Task: estimate the r²SCAN result for Sc2OSeF2 (space group R-3m) (in the Lu2OSeF2 lattice).
Answer: total (electronic + ionic) dielectric constant 61.2

Task: estimate the GGA-PBEsol result for HfTiIr4Zn2 (space group P4/mmm).
Answer: incompressibility 243 GPa

Task: estimate the r²SCAN result for ZnHg3Se4 (space group P-43m).
Answer: ρ 7.346 g/cm³, average nearest-neighbor distance 2.549 Å, unit-cell parameter a 6.057 Å, mean bond length at the Zn site for 4-fold coordination 2.473 Å and mean bond length at the Hg site for 4-fold coordination 2.676 Å

Q: What does SevenNet-l3i5 (machine-learned potential) give for Fe2Pd3Cu (space group P4/mmm) (on the lattice of Fe2Pd3Au)?
A: The lowest q = 0 optical phonon frequency ν_opt (minus sign if imaginary) is 15.77 cm-1.

Task: estimate the MACE-MPA-0 (machine-learned potential) result for AuB4 (space group R-3m).
Answer: lowest q = 0 optical phonon frequency ν_opt (minus sign if imaginary) 57.31 cm-1

Q: What does DD-PBE0 give for Ga2Al2Te3Se3 (space group Cm)?
A: The calculated E_gap is 1.41 eV.

Q: What does HISS give for TaNb3AsBi3 (space group Pmm2) (-2.4% uniaxial strain along [010])?
A: The density of states within about 0.2 eV of the Fermi energy is 0.189 states/eV per atom, the strain energy is 4.907 meV/atom and the uniaxial normal stress (compression negative) is -3.051 GPa.

Task: estimate the rev-vdW-DF2 result for La2YHf (space group Pmmm).
Answer: density of states within about 0.2 eV of the Fermi energy 1.244 states/eV per atom and ⟨vF⟩ 3.200 10⁵ m/s

Q: What does GGA-PBEsol give for LaScGa2 (space group P4/mmm) (+1% uniaxial strain along [001])?
A: The lowest q = 0 optical phonon frequency ν_opt (minus sign if imaginary) is 88.48 cm-1.

Task: estimate the GGA-PBEsol result for HfNbN2 (space group P6_3/mmc) (in the HfZrN2 lattice) (remark: doubtful).
Answer: phonon-limited in-plane resistivity ρab at 300 K 170.1 μΩ-cm, phonon resistivity ρph parallel to c at T = 300 K 87.32 μΩ-cm, e-ph coupling constant 2.982 and conduction-electron mean free path at 300 K 0.794 nm

Task: estimate the GGA-PBEsol result for V2In (space group I4/mmm) (uniaxial strain ∥ [001]: +3%, transverse dimensions constant) (remark: doubtful: two programs disagree under PBEsol).
Answer: ρλ product along [001] 55.96 10⁻¹⁶ Ω m²

Q: What does HSE give for V2TiSiC4 (space group P3m1) (in the Ta2TiSiC4 lattice)?
A: The density of states within about 0.2 eV of the Fermi energy is 0.303 states/eV per atom.

Q: What does r²SCAN give for BaSnPbO3 (space group Cc)?
A: The ΔEf is -1.89 eV/atom.

Q: What does HISS give for NiSnGe (space group F-43m) (remark: doubtful)?
A: The density of states within about 0.4 eV of the Fermi energy is 0.239 states/eV per atom.

Q: What does PET-OMat-S (machine-learned potential) give for Mg4CuSi (space group I422)?
A: The lowest q = 0 optical phonon frequency ν_opt (minus sign if imaginary) is 119.5 cm-1.

Q: What does DFT-LDA give for HgCd3STe3 (space group P3m1)?
A: The cell volume per atom is 30.9 Å3/atom.